Relaxed structures from a DFT study of randomly placed Nb atoms on Ir sites in Ir (Fm-3m); 12.0 per 100 lattice sites

They can include metastable forms, forms that only their symmetry keeps from distorting, and reference structures, such as a clean host or a free molecule. Many lattices were held, and may come from another functional. Learned potentials proposed many of the starting structures, and made any amorphous part.

A periodic cell (183 Ir and 25 Nb atoms), relaxed in PBEsol with the lattice free:
208
Lattice="3.8685 -9.6726 9.6683 3.8699 -7.7365 -11.6007 13.5327 5.7991 -0.0017" pbc="T T T"
Ir 3.886 -7.727 -11.588
Ir 5.786 -7.721 -9.676
Nb 7.786 -5.865 -9.663
Ir 11.605 -5.791 -9.659
Ir 13.522 -3.864 -9.654
Ir 17.347 -3.883 -9.67
Ir 9.679 -3.848 -9.69
Ir 15.427 -1.97 -9.708
Nb 5.798 -9.664 -7.851
Ir 15.454 0.05 -7.755
Ir 9.648 -9.672 -7.711
Ir 7.738 -7.776 -7.711
Ir 11.6 -7.758 -7.741
Ir 3.838 -7.736 -7.739
Ir 5.817 -5.805 -7.729
Ir 9.706 -5.805 -7.741
Ir 13.547 -5.794 -7.718
Ir 17.407 -5.819 -7.73
Ir 7.739 -3.879 -7.706
Nb 11.611 -3.936 -7.699
Ir 15.485 -3.892 -7.698
Ir 13.541 -1.939 -7.747
Ir 9.664 -11.612 -5.796
Ir 7.723 -9.701 -5.779
Ir 11.598 -9.651 -5.832
Nb 5.791 -7.776 -5.786
Ir 9.687 -7.744 -5.819
Ir 13.516 -7.728 -5.794
Ir 17.372 -7.718 -5.792
Ir 3.844 -5.81 -5.799
Ir 7.75 -5.803 -5.841
Ir 11.604 -5.826 -5.797
Ir 15.456 -5.843 -5.806
Ir 5.78 -3.889 -5.826
Ir 9.722 -3.863 -5.812
Ir 13.601 -3.892 -5.82
Ir 17.368 -3.879 -5.821
Ir 11.631 -1.959 -5.804
Ir 7.715 -1.928 -5.771
Ir 15.475 -1.889 -5.814
Ir 13.549 0 -5.837
Nb 5.81 -11.644 -5.745
Ir 9.68 -13.528 -3.853
Ir 7.756 -11.615 -3.86
Ir 11.598 -11.572 -3.906
Ir 15.458 -11.581 -3.866
Ir 5.769 -9.664 -3.86
Ir 9.697 -9.664 -3.877
Ir 13.545 -9.674 -3.878
Ir 17.381 -9.653 -3.86
Ir 7.795 -7.736 -3.904
Ir 15.459 -7.724 -3.9
Ir 19.328 -7.74 -3.88
Nb 5.811 -5.816 -3.885
Ir 9.675 -5.813 -3.889
Ir 13.527 -5.81 -3.866
Ir 17.401 -5.818 -3.87
Ir 7.723 -3.859 -3.886
Ir 11.617 -3.866 -3.883
Ir 3.89 -3.847 -3.887
Ir 9.704 -1.955 -3.862
Ir 13.548 -1.952 -3.91
Ir 5.785 -1.922 -3.89
Ir 7.746 -0.013 -3.923
Ir 11.653 -0.018 -3.878
Ir 15.458 -0.012 -3.867
Ir 13.564 1.914 -3.868
Ir 11.609 -7.758 -3.829
Ir 3.85 -7.737 -3.845
Ir 15.462 -3.881 -3.832
Nb 15.478 -13.608 -1.991
Ir 17.355 -11.602 -1.96
Nb 9.708 -3.963 -1.985
Ir 3.854 -1.962 -1.95
Nb 7.645 -1.866 -1.975
Nb 9.735 0.077 -1.998
Ir 9.653 -15.431 -1.917
Ir 11.584 -13.567 -1.909
Ir 7.73 -13.501 -1.934
Ir 5.798 -11.603 -1.912
Ir 9.739 -11.582 -1.942
Ir 13.515 -11.58 -1.914
Nb 7.743 -9.665 -1.937
Ir 11.57 -9.666 -1.919
Nb 19.344 -9.695 -1.921
Ir 15.469 -9.626 -1.915
Ir 9.697 -7.759 -1.913
Ir 13.557 -7.769 -1.937
Ir 5.794 -7.723 -1.927
Ir 17.39 -7.732 -1.923
Ir 3.832 -5.782 -1.947
Ir 7.732 -5.836 -1.914
Ir 11.629 -5.798 -1.937
Nb 15.447 -5.801 -1.929
Ir 1.928 -3.878 -1.926
Nb 5.755 -3.903 -1.895
Ir 13.537 -3.899 -1.937
Ir 17.405 -3.871 -1.947
Ir 15.425 -1.992 -1.902
Ir 11.574 -1.915 -1.934
Ir 5.753 -0.008 -1.902
Ir 13.574 0.008 -1.918
Ir 11.622 1.933 -1.945
Ir 13.569 3.877 -1.928
Ir 7.742 -15.485 0.016
Nb 9.636 -13.463 0.007
Ir 7.738 -11.615 0
Ir 11.63 -11.602 0.001
Nb 15.474 -11.477 -0.005
Ir 5.773 -9.665 0.006
Ir 9.643 -9.676 0.001
Ir 13.536 -9.642 0.02
Ir 17.435 -9.649 -0.002
Nb 3.864 -7.731 0.016
Ir 7.72 -7.731 0.001
Ir 11.591 -7.715 0.016
Ir 15.441 -7.733 -0.013
Ir 19.37 -7.712 -0.004
Ir 5.802 -5.822 0.012
Ir 9.68 -5.809 0.023
Ir 13.53 -5.825 -0.008
Ir 17.407 -5.812 0.006
Ir 3.851 -3.873 0.022
Ir 7.785 -3.856 -0.018
Ir 11.617 -3.878 0.009
Ir 15.445 -3.878 0.038
Ir 5.828 -1.982 0
Ir 1.958 -1.949 -0.007
Ir 13.53 -1.947 0.004
Ir 7.734 -0.066 0
Ir 15.454 -0.056 -0.009
Ir 3.858 -0.015 0.013
Ir 11.636 -0.018 0.007
Ir 5.772 1.94 -0.039
Ir 13.547 1.961 0.01
Nb 11.585 3.87 -0.007
Nb 9.729 -1.941 0.14
Ir 9.683 1.894 0.053
Ir 9.682 -11.601 1.919
Ir 13.517 -11.633 1.93
Ir 7.757 -9.665 1.913
Ir 11.615 -9.668 1.942
Ir 5.776 -7.761 1.932
Ir 13.561 -7.744 1.925
Ir 17.406 -7.728 1.912
Ir 3.862 -5.775 1.92
Ir 7.72 -5.803 1.942
Ir 15.492 -5.817 1.915
Ir 5.794 -3.87 1.93
Ir 9.671 -3.869 1.931
Ir 13.525 -3.884 1.937
Ir 17.395 -3.872 1.937
Ir 7.737 -1.957 1.928
Ir 11.642 -1.921 1.934
Ir 15.463 -1.937 1.94
Ir 5.798 0.004 1.937
Ir 9.667 0.004 1.94
Ir 13.558 0.015 1.935
Ir 11.596 1.905 1.937
Ir 7.73 -13.554 1.961
Ir 5.817 -11.57 1.96
Ir 15.476 -9.688 1.975
Ir 9.662 -7.756 1.96
Ir 11.57 -5.797 1.965
Ir 1.91 -3.874 1.96
Ir 3.864 -1.942 1.951
Ir 7.715 -11.598 3.843
Ir 5.796 -9.682 3.849
Ir 9.668 -9.63 3.849
Ir 11.596 -7.69 3.827
Ir 13.538 -5.773 3.837
Ir 15.449 -3.839 3.845
Nb 13.55 -9.681 3.858
Ir 3.878 -7.72 3.86
Ir 7.735 -7.742 3.873
Ir 15.47 -7.712 3.889
Nb 19.314 -7.735 3.852
Ir 5.819 -5.822 3.853
Ir 9.663 -5.816 3.905
Ir 17.402 -5.815 3.874
Ir 3.867 -3.85 3.893
Ir 7.723 -3.884 3.851
Ir 11.602 -3.876 3.868
Ir 9.652 -1.943 3.86
Ir 13.539 -1.93 3.918
Ir 11.605 -0.071 3.886
Ir 15.469 0.001 3.866
Ir 5.794 -11.602 5.803
Ir 7.716 -9.679 5.807
Ir 5.836 -7.765 5.787
Nb 9.593 -7.791 5.797
Ir 13.528 -7.753 5.78
Ir 3.909 -5.797 5.782
Ir 7.733 -5.769 5.786
Nb 11.593 -5.809 5.834
Ir 15.492 -5.818 5.77
Ir 9.657 -3.875 5.788
Nb 17.396 -3.86 5.794
Nb 13.608 -3.817 5.819
Ir 11.56 -1.975 5.763
Ir 15.478 -1.909 5.798
Ir 11.589 -7.776 7.733
Ir 3.881 -7.71 7.72
Ir 7.7 -7.708 7.747
Ir 9.639 -5.773 7.71
Ir 13.556 -5.823 7.743
Ir 15.504 -3.871 7.715
Ir 5.78 -9.646 7.751

A periodic cell (183 Ir and 25 Nb atoms), relaxed in PBEsol with the lattice free:
208
Lattice="3.8669 -7.7336 -11.5962 -11.6098 3.8676 -7.7345 7.7363 11.5989 -3.8637" pbc="T T T"
Ir -1.948 3.875 -21.267
Ir -0.02 5.838 -21.306
Ir -1.97 1.934 -19.353
Ir -3.87 3.871 -19.373
Ir -5.807 -1.929 -19.342
Ir -3.869 0.023 -19.327
Ir -0.013 3.861 -19.325
Ir -1.911 5.775 -19.329
Ir 1.924 5.814 -19.338
Ir -0.006 7.737 -19.321
Nb -0.109 1.939 -17.486
Ir -5.811 -3.866 -17.394
Ir -7.74 -1.957 -17.382
Ir -3.93 -1.915 -17.439
Ir -5.79 0.013 -17.404
Ir -1.948 -0.018 -17.393
Ir -3.858 1.932 -17.369
Ir 3.851 1.966 -17.401
Ir 1.887 3.812 -17.406
Ir -1.959 3.861 -17.384
Ir 5.785 3.923 -17.393
Ir -3.893 5.832 -17.389
Ir 0.005 5.794 -17.411
Nb 3.848 5.793 -17.394
Ir -1.946 7.731 -17.424
Ir 1.947 7.728 -17.38
Ir -0.021 9.681 -17.394
Ir -1.964 -5.782 -15.476
Ir 1.908 -1.954 -15.473
Ir -5.804 -1.939 -15.46
Ir -1.965 -1.932 -15.47
Ir -7.706 0.005 -15.485
Ir -0.002 0.023 -15.506
Ir 3.905 0.03 -15.459
Ir -5.801 1.936 -15.453
Ir -1.96 1.934 -15.486
Ir 5.804 1.92 -15.491
Ir -3.875 3.87 -15.455
Ir 3.884 3.874 -15.46
Ir 7.74 3.868 -15.474
Ir -1.962 5.814 -15.47
Ir 1.92 5.814 -15.508
Ir 5.83 5.826 -15.45
Ir 0.014 7.705 -15.469
Ir -3.873 7.779 -15.453
Ir 3.876 7.772 -15.479
Ir -1.922 9.655 -15.457
Ir 1.932 9.656 -15.465
Ir -3.858 -3.855 -15.448
Ir -0.018 -3.858 -15.419
Ir -3.87 -0.022 -15.443
Nb -0.075 3.978 -15.399
Ir -5.776 5.784 -15.447
Nb 2.015 1.946 -15.35
Ir -3.874 -1.949 -13.555
Ir -0.022 1.912 -13.606
Ir 1.946 3.897 -13.552
Ir -3.89 5.839 -13.577
Ir 3.89 5.791 -13.584
Ir -0.031 9.652 -13.55
Ir -0.022 -5.813 -13.517
Ir -1.934 -3.871 -13.542
Ir 1.924 -3.887 -13.53
Nb 0.006 -1.916 -13.527
Nb 3.859 -1.937 -13.537
Ir -9.648 0.014 -13.527
Ir -5.817 -0.001 -13.546
Ir -1.954 0.012 -13.523
Ir 1.933 -0.025 -13.531
Ir 5.78 -0.031 -13.476
Ir -7.744 1.933 -13.547
Ir -3.927 1.942 -13.532
Ir 3.922 1.919 -13.491
Ir 7.734 1.938 -13.537
Ir -1.984 3.83 -13.517
Ir -5.801 3.87 -13.532
Ir 5.829 3.852 -13.531
Nb 9.617 3.87 -13.475
Ir -0.042 5.823 -13.497
Ir 7.74 5.814 -13.501
Ir -5.808 7.75 -13.534
Ir -1.937 7.729 -13.55
Nb 1.926 7.728 -13.508
Ir 5.789 7.759 -13.535
Ir 3.824 9.64 -13.509
Ir -3.858 9.67 -13.52
Ir -1.949 11.62 -13.514
Nb 1.988 1.928 -11.677
Ir 1.935 -5.781 -11.571
Ir 3.874 -3.876 -11.632
Ir -0.029 -3.839 -11.59
Ir 1.936 -1.961 -11.578
Ir -1.965 -1.921 -11.608
Ir 5.83 -1.949 -11.571
Ir -7.724 -0.037 -11.574
Ir -3.881 -0.015 -11.616
Ir -0.021 0.026 -11.618
Ir 3.886 -0.011 -11.566
Ir -9.662 1.947 -11.591
Ir -5.808 1.91 -11.6
Ir -1.967 1.924 -11.595
Ir 5.834 1.931 -11.561
Ir -0.008 3.848 -11.631
Ir 7.741 3.835 -11.598
Ir -7.7 3.882 -11.624
Ir -3.891 3.865 -11.592
Ir 3.892 3.892 -11.601
Ir -5.809 5.804 -11.607
Ir -1.977 5.806 -11.62
Ir 1.951 5.797 -11.556
Nb 5.757 5.757 -11.601
Ir 9.687 5.81 -11.586
Ir -3.876 7.716 -11.577
Ir 3.858 7.752 -11.619
Nb 7.786 7.794 -11.571
Ir -5.781 9.684 -11.585
Ir -1.944 9.68 -11.586
Ir 1.888 9.687 -11.629
Ir -3.894 11.603 -11.597
Ir 0.03 11.577 -11.583
Ir -1.916 13.489 -11.564
Ir -0.032 7.763 -11.55
Ir 1.946 -3.865 -9.673
Ir 3.921 -1.944 -9.65
Ir -5.806 0.016 -9.693
Ir -1.935 -0.015 -9.661
Ir 1.931 -0.026 -9.696
Ir 5.816 0 -9.661
Ir -7.748 1.933 -9.693
Nb -3.868 1.915 -9.667
Nb -0.06 1.897 -9.678
Ir -9.648 3.851 -9.67
Ir -5.81 3.883 -9.686
Ir -1.946 3.875 -9.701
Ir -7.716 5.806 -9.661
Ir -3.896 5.819 -9.695
Nb -0.056 5.773 -9.735
Ir 7.745 5.776 -9.685
Ir -5.825 7.705 -9.658
Ir -1.971 7.738 -9.653
Nb 1.997 7.781 -9.683
Ir -0.01 9.638 -9.683
Ir -3.888 9.695 -9.661
Ir 3.858 9.672 -9.667
Ir -0.001 -1.938 -9.643
Ir 3.883 1.936 -9.643
Ir 1.941 3.845 -9.635
Ir 5.791 3.838 -9.648
Ir 3.887 5.796 -9.634
Ir 5.794 7.728 -9.638
Ir -1.91 11.613 -9.645
Ir 1.918 11.618 -9.635
Ir -0.021 13.53 -9.631
Ir 1.973 -1.964 -7.753
Ir 0.004 0.015 -7.753
Ir -1.955 1.945 -7.775
Nb -11.539 3.856 -7.784
Ir -1.976 5.768 -7.75
Ir 0.029 7.735 -7.759
Nb 7.828 7.684 -7.806
Nb 5.74 9.761 -7.769
Ir -1.942 -1.917 -7.722
Ir -3.893 -0.024 -7.727
Nb 3.887 0.003 -7.732
Ir -5.816 1.898 -7.74
Ir 1.932 1.942 -7.722
Ir 3.846 3.843 -7.739
Nb -7.747 3.86 -7.725
Ir -3.89 3.864 -7.743
Ir -5.797 5.793 -7.707
Ir 1.905 5.799 -7.732
Ir 5.805 5.807 -7.719
Ir 3.899 7.748 -7.699
Ir -3.873 7.753 -7.724
Ir -1.938 9.648 -7.716
Ir 1.95 9.673 -7.738
Ir -0.007 11.562 -7.715
Ir 3.835 11.619 -7.725
Nb -0.008 3.872 -7.595
Ir 0.03 -1.933 -5.763
Ir -1.89 0.03 -5.816
Ir 1.932 -0.015 -5.792
Nb -3.879 1.937 -5.815
Ir 0.007 1.905 -5.794
Ir 3.917 1.943 -5.776
Ir 1.97 3.815 -5.762
Ir -5.838 3.862 -5.8
Ir -1.974 3.889 -5.783
Ir -3.914 5.821 -5.786
Ir 0.067 5.817 -5.795
Ir 3.896 5.774 -5.815
Nb -1.877 7.63 -5.847
Ir 1.948 7.74 -5.808
Ir 7.744 9.624 -5.822
Ir 3.878 9.651 -5.764
Ir 5.785 11.614 -5.787
Nb 5.756 7.689 -5.698
Ir -1.93 1.928 -3.86
Nb 1.946 1.931 -3.875
Ir -0.009 3.883 -3.902
Ir 1.953 5.775 -3.871
Ir 3.828 7.718 -3.862
Ir 5.797 9.692 -3.853
Ir -0.027 0.001 -3.813
Ir 3.9 3.895 -3.837
Ir 3.843 5.798 -1.955
Ir 0.025 1.944 -1.913
Ir 1.949 3.86 -1.926

A periodic cell (183 Ir and 25 Nb atoms), relaxed in PBEsol with the lattice free:
208
Lattice="-0.0053 11.5945 -7.7275 -0.0021 -7.7324 -11.5952 -15.4761 0.0037 -0.0052" pbc="T T T"
Ir -3.842 3.845 -19.286
Ir -11.65 3.858 -19.3
Ir -7.696 1.895 -17.387
Ir -3.861 1.931 -17.401
Ir -11.635 1.956 -17.435
Ir -9.67 3.843 -17.41
Ir -13.606 3.881 -17.396
Ir -5.781 3.886 -17.374
Ir -1.922 3.852 -17.386
Nb -0.01 1.845 -17.318
Ir -1.978 -1.894 -15.47
Ir -11.626 0.013 -15.47
Ir -7.725 0.004 -15.471
Ir -3.875 -0.002 -15.458
Ir -9.72 1.935 -15.451
Ir -5.784 1.93 -15.458
Ir -7.739 3.839 -15.451
Ir -0.011 3.877 -15.46
Ir -13.57 5.8 -15.473
Ir -9.605 -1.932 -15.448
Ir -5.802 -1.913 -15.434
Ir -0.011 0.009 -15.432
Ir -13.551 1.945 -15.405
Ir -1.94 1.936 -15.434
Ir -11.621 3.83 -15.429
Ir -3.869 3.845 -15.45
Ir -9.66 5.763 -15.448
Ir -5.819 5.818 -15.422
Ir -1.958 5.764 -15.436
Ir -1.934 -3.857 -13.561
Nb -11.615 -1.852 -13.6
Ir -5.797 -3.855 -13.535
Ir -13.577 -3.807 -13.534
Ir -9.657 -3.847 -13.524
Ir -15.474 -1.939 -13.513
Ir -7.741 -1.947 -13.543
Ir -3.853 -1.927 -13.52
Ir -13.578 0.002 -13.52
Ir -9.666 0.01 -13.537
Ir -5.782 0.004 -13.515
Ir -1.946 0.006 -13.525
Ir -11.62 1.886 -13.502
Ir -3.854 1.908 -13.524
Nb -7.735 1.963 -13.529
Ir -0.036 1.959 -13.516
Ir -5.779 3.842 -13.53
Ir -13.549 3.855 -13.524
Ir -9.702 3.897 -13.505
Ir -1.948 3.858 -13.525
Ir -11.663 5.793 -13.528
Nb -7.674 5.758 -13.526
Ir -3.829 5.785 -13.531
Ir -0.025 5.799 -13.494
Ir -5.802 7.729 -13.513
Nb -13.614 -5.803 -11.675
Ir -9.684 -5.779 -11.589
Ir -5.794 -5.827 -11.585
Nb -1.981 -5.71 -11.59
Ir -3.854 -3.867 -11.639
Ir -15.471 -3.836 -11.588
Nb -11.555 -3.818 -11.612
Nb -7.745 -3.845 -11.557
Ir -13.526 -1.889 -11.589
Ir -9.678 -1.875 -11.568
Ir -5.818 -1.912 -11.615
Nb -1.947 -1.94 -11.586
Ir -11.642 0.024 -11.572
Ir -7.712 0.035 -11.619
Ir -3.851 0.025 -11.588
Ir -0.027 -0.007 -11.613
Ir -13.553 1.917 -11.602
Ir -9.686 1.941 -11.596
Ir -5.788 1.939 -11.588
Ir -1.917 1.929 -11.603
Ir -3.89 3.845 -11.607
Ir -11.615 3.852 -11.608
Ir -7.708 3.887 -11.595
Ir -0.006 3.856 -11.586
Ir -13.577 5.769 -11.6
Ir -5.781 5.778 -11.637
Ir -1.953 5.798 -11.603
Ir -15.476 7.725 -11.648
Ir -11.627 7.713 -11.598
Ir -7.716 7.732 -11.575
Ir -3.865 7.681 -11.578
Nb -9.737 5.819 -11.541
Ir -15.466 -5.798 -9.668
Ir -7.741 -5.796 -9.699
Ir -3.865 -5.788 -9.664
Ir -13.54 -3.877 -9.675
Ir -5.757 -3.865 -9.668
Ir -11.658 -1.944 -9.684
Ir -3.85 -1.945 -9.681
Ir -13.555 0.006 -9.651
Ir -9.685 0 -9.652
Ir -5.794 0 -9.668
Ir -1.938 0.001 -9.652
Nb -7.791 1.922 -9.718
Ir -0.014 1.925 -9.663
Ir -9.693 3.847 -9.668
Ir -13.551 3.871 -9.65
Ir -5.793 3.871 -9.661
Ir -1.942 3.864 -9.681
Ir -15.476 5.781 -9.681
Ir -11.647 5.806 -9.678
Ir -13.583 7.732 -9.691
Ir -5.792 7.7 -9.693
Ir -1.942 7.716 -9.658
Ir -3.865 9.649 -9.677
Ir -0.017 9.618 -9.672
Ir -11.613 9.651 -9.682
Ir -7.762 9.665 -9.651
Nb -11.566 -5.86 -9.56
Ir -1.942 -3.863 -9.646
Ir -9.719 -3.83 -9.649
Ir -7.706 -1.914 -9.636
Ir -0.027 -1.915 -9.637
Ir -3.851 1.938 -9.646
Ir -11.631 1.957 -9.615
Ir -7.741 5.783 -9.63
Ir -3.828 5.799 -9.638
Ir -9.66 7.716 -9.63
Nb -7.73 -3.87 -7.892
Ir -3.876 -0.018 -7.778
Ir -13.572 1.938 -7.75
Ir -7.735 3.894 -7.753
Nb -0.039 11.516 -7.814
Ir -11.626 -3.858 -7.71
Ir -3.847 -3.862 -7.715
Ir -0.027 -3.881 -7.737
Ir -13.553 -1.93 -7.736
Ir -9.708 -1.934 -7.738
Ir -5.814 -1.921 -7.706
Ir -1.92 -1.927 -7.717
Ir -11.605 0.021 -7.737
Ir -7.731 0.042 -7.709
Ir -0.008 0.007 -7.722
Ir -9.629 1.921 -7.735
Nb -5.731 1.938 -7.689
Ir -1.96 1.953 -7.729
Nb -0.075 3.828 -7.742
Ir -11.615 3.868 -7.729
Ir -3.858 3.88 -7.733
Ir -9.72 5.79 -7.723
Ir -5.782 5.794 -7.719
Ir -1.905 5.806 -7.731
Nb -13.503 5.865 -7.724
Ir -11.604 7.731 -7.748
Ir -7.732 7.686 -7.736
Ir -3.896 7.725 -7.735
Ir -0.031 7.702 -7.716
Nb -5.79 9.646 -7.728
Ir -13.586 9.655 -7.693
Ir -9.626 9.678 -7.697
Ir -1.964 9.677 -7.727
Ir -7.711 11.558 -7.746
Nb -7.702 -1.988 -5.858
Ir -13.541 -3.865 -5.812
Ir -9.715 -3.885 -5.835
Ir -1.955 -3.875 -5.81
Ir -11.615 -1.899 -5.794
Ir -3.848 -1.924 -5.809
Ir -0.011 -1.947 -5.822
Ir -13.555 0.012 -5.8
Ir -9.656 -0.017 -5.799
Ir -5.752 -0.02 -5.789
Ir -1.95 0.004 -5.812
Ir -11.658 1.936 -5.814
Ir -7.76 1.937 -5.791
Ir -0.016 1.927 -5.782
Ir -3.861 1.953 -5.795
Ir -13.561 3.879 -5.817
Ir -9.674 3.876 -5.812
Ir -5.783 3.857 -5.805
Ir -1.945 3.866 -5.772
Ir -11.591 5.773 -5.773
Ir -7.719 5.799 -5.815
Ir -3.899 5.79 -5.802
Ir -0.025 5.801 -5.836
Ir -13.519 7.746 -5.782
Ir -5.795 7.73 -5.791
Ir -1.949 7.734 -5.791
Nb -9.677 7.752 -5.801
Ir -1.928 -1.956 -3.9
Ir -13.593 -1.931 -3.91
Ir -11.604 -0.01 -3.903
Ir -3.882 0.003 -3.887
Ir -1.937 1.907 -3.883
Nb -9.743 1.969 -3.865
Ir -5.814 1.96 -3.901
Ir -11.607 3.867 -3.884
Ir -7.719 3.876 -3.888
Ir -3.866 3.911 -3.855
Ir -0.02 3.902 -3.905
Ir -13.563 5.825 -3.905
Nb -9.766 -2 -3.814
Ir -5.783 -1.935 -3.835
Nb -0.051 -0.073 -3.849
Nb -7.62 0.027 -3.825
Nb -13.48 1.996 -3.846
Ir -7.695 1.924 -1.953
Ir -3.867 1.933 -1.952
Ir -0.037 1.952 -1.956
Ir -13.51 -0.052 -1.949
Ir -9.667 0.036 -1.947
Ir -5.748 0.014 -1.919
Ir -1.975 -0.007 -1.945
Ir -11.601 1.921 -1.91
